Simulation summary

formula; symmetry; case; method; remark; result
a-InGaZnO (In:Ga:Zn = 3:2:1); -; "In atom (bonded to 5 O; 2.86 Å from the defect) at an O vacancy (charge 0; the missing O was bonded to 2 In and 2 Ga; nearest metals In at 1.9 Å, Ga at 2.2 Å, In at 2.3 Å, Ga at 2.4 Å and In at 2.9 Å)"; LAK on r2SCAN geometries; "such values missed their lab check, which had only other elements; a learned potential made the glass"; C_Q(¹¹⁵In) 86 MHz
NbAs; I4_1md; freestanding [110]-oriented nanowire, 0.43 nm in diameter,, wire stoichiometry Nb2As2, 4 atoms in the 1D unit cell; RPBE on rescaled r2SCAN geometries; -; "maximum atomic magnetic moment 1.16 μB; min. on-site moment μ_min (negative if antiparallel to μ_max) -0.77 μB; signed sum of atomic magnetic moments in the 4-atom cell 0.39 μB"
a stack of α-In2Se3 (fourfold side up), α-In2Se3 (fourfold side down) and α-In2Se3 (fourfold side down) (bottom to top) in AcBbA CbBaC AbBcA stacking; -; sites lettered from the bottom, anions in capitals; rev-vdW-DF2 with spin-orbit coupling; "not checked against measurements; rough, as the gap is nearly or fully closed"; "VBM vs. upper vacuum level (at 0.30 of Γ→M) -6.456 eV; VBM weight on layer 1 from the bottom 0.00 %; VBM weight on layer 2 from the bottom 0.00 %; VBM weight on layer 3 from the bottom 100 %; E_CBM at wave vector 0.08 × ΓK w.r.t. the vacuum above the top surface -6.471 eV; layer 1 contribution to the CBM (layers counted from the bottom) 1 %"
fluorine interstitial defect in a-In-Zn-O, In/Zn = 1/1; -; fluoride-type F with bonds of 2.06 Å to Zn and of 2.40 and 2.46 Å to In, defect in the -1 state; r2SCAN; a learned potential made the glass; "highest harmonic vibrational frequency of the defect atoms (host fixed) 288 cm⁻¹; QTAIM charge of that F atom -0.81 e"